DFT results

* SnPbSTe (R3m): DFT (PBEsol) lattice constant a 4.312 Å, unit-cell edge length c 21.02 Å
* RbLuO2 (R-3m), Hf substituting for Lu, 14.3% Hf: r2SCAN meta-GGA lattice constant a 3.390 Å, unit-cell edge length c 19.51 Å, mean dopant–neighbour distance over the 6 closest atoms 2.134 Å, change in average atomic volume -1.058 %
* MnS (R-3m), substitutional N on the S site, 1 out of 14: DFT (PBEsol) lattice constant a 3.514 Å, unit-cell edge length c 8.499 Å, mean dopant–neighbour distance over the 6 closest atoms 2.031 Å, change in average atomic volume -5.256 %
* rhombohedral NbLiO<sub>3</sub> (R3c): r2SCAN meta-GGA lattice constant a 5.130 Å, unit-cell edge length c 13.89 Å, volumetric mass density 4.654 g/cm^3, mean nearest-neighbour (NN) spacing 1.913 Å, average nearest-neighbor distance around Nb (CN = 6) 2.007 Å; vs experiment: a = 5.148 Å (trigonal, single crystal), density 4.64 g/cm³ (trigonal 3m, single crystal)
* PbSnS<sub>2</sub> (P4/mmm), substitutional Sb on the Pb site, 1 out of 8: r2SCAN meta-GGA lattice constant a 4.161 Å, unit-cell edge length c 5.883 Å, mean dopant–neighbour distance over the 6 closest atoms 2.831 Å, change in average atomic volume -0.872 %
* HfGeZr<sub>2</sub>S<sub>8</sub> (P-42m): DFT (PBE) lattice constant a 6.230 Å, unit-cell edge length c 6.180 Å
* ordered GaP<sub>0.5</sub>As<sub>0.5</sub> (P3m1), substitutional Sn on the P site, 1 out of 9: DFT (PBE) lattice constant a 3.993 Å, unit-cell edge length c 6.578 Å, mean dopant–neighbour distance over the 4 closest atoms 2.583 Å, change in average atomic volume 2.119 %
* ordered SnSi<sub>1.5</sub>Ge<sub>0.5</sub>C<sub>2</sub> (P3m1): DFT (PBE) lattice constant a 3.441 Å, unit-cell edge length c 14.43 Å, volumetric mass density 4.963 g/cm^3, mean nearest-neighbour (NN) spacing 2.038 Å, minimum nearest-neighbour distance 1.877 Å
* Be<sub>2</sub>CaGe<sub>2</sub> (Cmme): DFT (PBE) lattice constant a 5.711 Å, lattice parameter b 5.716 Å, unit-cell edge length c 9.896 Å
* γ-CuTi: DFT (PBE) lattice constant a 3.121 Å, unit-cell edge length c 5.935 Å, volumetric mass density 6.402 g/cm^3, mean nearest-neighbour (NN) spacing 2.606 Å, average nearest-neighbor distance around Ti (CN = 14) 2.868 Å; vs experiment: a = 3.107, c = 5.919 Å (γ, B11); CuTi (amorphous): density 6.25 g/cm³
* CuSrP (P6<sub>3</sub>/mmc), substitutional S on the P site, 1 out of 8: r2SCAN meta-GGA lattice constant a 4.085 Å, unit-cell edge length c 8.613 Å, mean dopant–neighbour distance over the 3 closest atoms 2.494 Å, change in average atomic volume 0.097 %
* SnGe2SeTe2 (P3m1), As substituting for Se, 1 in 4: DFT (PBEsol) lattice constant a 4.146 Å, unit-cell edge length c 10.43 Å, mean dopant–neighbour distance over the 6 closest atoms 2.833 Å, change in average atomic volume -1.743 %
* Ti4Si3Ge (Fmmm), Al substituting for Ge, 1 in 4: r2SCAN meta-GGA lattice constant a 7.370 Å, lattice parameter b 7.648 Å, unit-cell edge length c 8.386 Å, mean dopant–neighbour distance over the 12 closest atoms 2.742 Å, change in average atomic volume -0.227 %
* ordered In<sub>0.125</sub>Ga<sub>0.625</sub>Al<sub>0.25</sub>Se (P3m1), substitutional Cl on the Se site (site 2 of 8), dopant: Cl, 4.17%: PBE+D3(BJ) lattice constant a 3.801 Å, unit-cell edge length c 32.16 Å, mean dopant–neighbour distance over the 3 closest atoms 2.563 Å, change in average atomic volume 0.010 %
* ordered Sn<sub>0.5</sub>Si<sub>0.5</sub>O<sub>2</sub> (Cmmm), substitutional F on the O site (next to 1 Si), +0.8% equibiaxial strain parallel to (001), a {001} plane of the underlying tetragonal lattice, F doping level 12.5%: DFT (PBEsol) lattice constant a 6.329 Å, lattice parameter b 6.503 Å, unit-cell edge length c 3.335 Å, mean shortest interatomic distance from the doping site 1.825 Å, change in average atomic volume 12.69 %
* Sn<sub>3</sub>HfS<sub>8</sub> (P2/m), substitutional As on the S site (site 2 of 4), dopant: As, 12.5%: PBE+D3(BJ) lattice constant a 6.390 Å, lattice parameter b 3.597 Å, unit-cell edge length c 11.79 Å, mean dopant–neighbour distance over the 3 closest atoms 2.785 Å, change in average atomic volume 0.862 %